Simulation summary

| formula | case | functional | remark | result |
|---|---|---|---|---|
| thermal ALD of NiSi on Ni/Si-terminated NiSi(111) from Ni(iPr-amd)2, then SiH3Cl | doses: 10 Pa for 2 s then 100 Pa for 10 s, with 5 s purges, iPr-amd: N,N'-diisopropylacetamidinate | a mean-field microkinetic model on optB88-vdW//rev-vdW-DF2 (worse than guessing on published processes) | this model missed its lab check; growth from the precursor alone may be false; the precursor already loosens a ligand as it lands; the model has no sink for the precursor's carbon, so any that stays limits growth; some by-products' volatility is assumed; no growth of NiSi, with solid C favoured; that may be false, as this functional puts deposition too far uphill | net Ni growth per cycle at 400 °C 0.032 atoms/nm²; net Si growth per cycle at 400 °C 0.064 atoms/nm² |
| thermal ALD of Ni2Si on Ni-terminated δ-Ni2Si(100) (axes b < a < c) from Ni(EtCp)2, then Si2H6 | doses: 10 Pa for 2 s then 100 Pa for 10 s, with 5 s purges | a mean-field microkinetic model on rev-vdW-DF2 (worse than guessing on published processes) | this model missed its lab check; growth from the precursor alone may be false; the model has no sink for the precursor's carbon, so any that stays limits growth; saturation is unsure, as dense layers rebuild the surface; unlimited, CVD-like growth from an endless supply of gas, off the film's composition, with solid C favoured; may be a numerical spike | net Ni growth per cycle at 300 °C 0.41 atoms/nm²; net Si growth per cycle at 300 °C 0.81 atoms/nm² |
| thermal ALD of NiSi2 on Si-terminated NiSi2(111) from NiCp(NO), then SiH3N(CH3)2 | doses: 10 Pa for 2 s then 100 Pa for 10 s, with 5 s purges | a mean-field microkinetic model on optB88-vdW//rev-vdW-DF2 (worse than guessing on published processes) | this model missed its lab check; growth from the precursor alone may be false; the model has no sink for the precursor's carbon, so any that stays limits growth; saturation is unsure, as dense layers rebuild the surface; no growth of NiSi2, with solid Si3N4 favoured; that may be false, as this functional puts deposition too far uphill | net Ni growth per cycle at 100 °C 0.00 atoms/nm²; net Si growth per cycle at 100 °C 0.00 atoms/nm² |